r²SCAN+rVV10 + SOC predicts that Zn_Se in free-standing monolayer 2H-WSe2 (remark: such values missed their lab check) has a (-1/-2) CTL above the VBM of 2.01 eV, a (-1/-2) CTL below the CBM of -0.60 eV and a (-1/-2) charge transition level relative to the vacuum level of -3.08 eV.